{"compound": "clean m-HfO₂(-111)", "system": "C atom (bonded to 3 H and Pt, and to Hf of the surface) of intact adsorbed Pt(MeCp)Me3, coverage 0.76 per nm²", "method": "PBEsol ΔSCF on r²SCAN+rVV10 geometries", "remark": "not checked against measurements", "core-level C 1s binding-energy shift (relative to C bonded to 3 H and Pt in gaseous Pt(MeCp)Me3) [eV]": 0.06}
{"compound": "SiO₂(101) (α-cristobalite, single SiOH: 4.9 nm⁻²)", "system": "C atom (in C6H13O3V; bonded to H, O and 2 C) of the adsorbed product of the step O-VO(OiPr)2* + H → O-VO(OiPr)(OCMe2)* + H2 (earlier: VO(OiPr)3 binds at O-H and loses OiPr as iPrOH), coverage 0.61 per nm²", "method": "PBEsol ΔSCF on r²SCAN+rVV10 geometries", "remark": "not checked against measurements; the product may have lower forms", "core-level C 1s binding-energy shift (relative to C bonded to H, O and 2 C in gaseous VO(OiPr)3) [eV]": -0.45}